Computed values

* hexagonal BiHgO2 (No. 194): PBE+D3(BJ) volume 20 Å³ per atom
* monoclinic Ge6SeTe5 (No. 8), +2% biaxial strain in the (001) plane, other dimensions held: LDA orientationally averaged effective hole mass (harmonic average) 0.196 m_0, energy difference ΔE with respect to the unstrained lattice 6.233 meV per atom, average in-plane stress (σxx + σyy)/2 (tensile > 0) 1.877 GPa
* orthorhombic ordered Sn0.5Ge0.5S (No. 31), at 2 GPa: rVV10 volume 23 Å³ per atom
* rhombohedral AlInNSb (No. 160): PET-MAD-S 1.6 (machine-learned potential) lowest zone-centre optic mode frequency (negative when imaginary) 71.74 1/cm
* orthorhombic O4TiV (No. 65): PBEsol volume 10 Å³ per atom
* rhombohedral EuPbSeTe (No. 160), +1.5% biaxial strain in the (0001) plane: SevenNet-0 (machine-learned potential) energy difference ΔE with respect to the unstrained lattice 2.499 meV per atom, average in-plane stress (σxx + σyy)/2 (tensile > 0) 0.822 GPa
* monoclinic ordered Ta0.5Nb0.5P (No. 8), +1.6% biaxial strain in the (010) plane, other dimensions held: PBEsol theoretical bandgap 0.0 eV
* HfVS4, sheet, -0.8% uniaxial strain in its plane, at right angles to a shortest lattice vector: PBE total magnetic moment per atom 0.2 μ_B/atom
* tetragonal ordered Sr0.5Ca0.5Zr0.5Ti0.5O3 (No. 112), +2% uniaxial strain along [001], other dimensions held: LDA average nearest-neighbor distance 2.082 angstrom, shortest bond length from O to its first coordination sphere 1.931 angstrom, maximum distance from O to its first-shell neighbors 2.062 angstrom
* α-quartz O2Si: LDA energy per atom referenced to the C2 structure -54.44 meV per atom
* wurtzite CdSe (No. 186), +1.2% biaxial strain in the (0001) plane: r2SCAN theoretical direct band gap 1.052 eV [observed: unstrained CdSe (P63mc): band gap = 1.7 eV (bulk)]
* trigonal AlGa3In2N6 (No. 156): r2SCAN orientationally averaged effective hole mass (harmonic average) 0.549 m_0
* ScZnTlC2 (P-4m2): rev-vdW-DF2 (remark: doubtful) DOS within ~0.2 eV of EF 0.223 states/eV per atom
* cubic Li2NdSm (No. 225): PBEsol DOS within ~0.2 eV of EF 4.316 states/eV per atom, ⟨vF⟩ 0.740 10⁵ m/s, spin polarization ratio near the Fermi energy 80.56 %, highest spin magnetic moment among all atomic sites 5.963 μB
* tetragonal CaHgSn2 (No. 123): PET-OMat-S (machine-learned potential) bulk modulus B 41 GPa
* Cs5AgSe3 (P-62m): PET-OMat-S (machine-learned potential) bulk modulus B 11 GPa
* rhombohedral In2N5Sc2Y (No. 160): PBEsol theoretical bandgap 0.7 eV
* orthorhombic FeMnNi2 (No. 47), +1% biaxial strain in the (001) plane: PBEsol maximum distance from Mn to its first-shell neighbors 2.515 angstrom, strain along the (001) plane normal -0.559 %
* hexagonal HfN2Ta (No. 187): SevenNet-0 (machine-learned potential) formation energy from the elements -1.4 eV per atom
* tetragonal O6Pb2SnZr (No. 99): PBE orientationally averaged effective hole mass (harmonic average) 0.728 m_0, energy per atom referenced to the P4/mmm structure -29.95 meV per atom
* HfTi3O8 (C222), +1.5% uniaxial strain along [100]: LDA electron effective mass 0.59 m_0
* hexagonal InNTi2 (No. 194), +3% uniaxial strain along [0001], other dimensions held: PBEsol DOS within ~0.2 eV of EF 0.520 states/eV per atom
* orthorhombic AlNbO6Pb2 (No. 25): PBE (remark: doubtful) electron effective mass 0.80 m_0
* MgGePBi (R3m), at 8 GPa: revPBE (remark: doubtful) DOS within ~0.2 eV of EF 0.305 states/eV per atom
* Fe7Sn4 (P-6m2): PBE crystallographic density Dx 8.352 g/cm³, average nearest-neighbor distance 2.527 angstrom, unit-cell parameter a 4.370 angstrom, cell parameter along the c axis 10.41 angstrom, mean radius of the first coordination shell around the tin site 2.736 angstrom
* Nb2Se8I (I422): PET-OMat-S (machine-learned potential) C44 1.63 GPa, Poisson's ratio from the Hill-averaged bulk and shear moduli 0.330
* cubic ordered GeZr0.5Ti0.5O3 (No. 225): SevenNet-0 (machine-learned potential) (remark: without LO-TO splitting) maximum zone-center phonon frequency (no LO-TO splitting) 918 1/cm
* In4BSb5 (Cm): PET-OMat-S (machine-learned potential) lowest zone-centre optic mode frequency (negative when imaginary) 33.34 1/cm
* tetragonal CrFePd6 (No. 107): TPSS total magnetic moment per atom 0.8 μ_B/atom
* orthorhombic ordered Si0.5Ge0.5 (No. 51), at 3 GPa: SCAN lowest zone-centre optic mode frequency (negative when imaginary) 109.2 1/cm
* hexagonal MoNbP3Ta (No. 174): PET-OMAD-S (machine-learned potential) (remark: without LO-TO splitting) maximum zone-center phonon frequency (no LO-TO splitting) 381 1/cm
* tetragonal S3W (No. 129): LDA (VWN) theoretical bandgap 0.0 eV